DFT results

We ran HSE06 on the point defect Cu(Mg) in Ge1 Mg1 P2 (#122) (1-in-10 replacement) (remark: doubtful: a missing or small moment may come from starting with too little spin, or none) and found that its calculated largest gap near EF is 1.623 eV and its calculated energy gap between occupied and unoccupied states is 0.000 eV. As measured, undoped Ge1 Mg1 P2 (sphalerite, F-43m) has a band gap of 2.0 eV.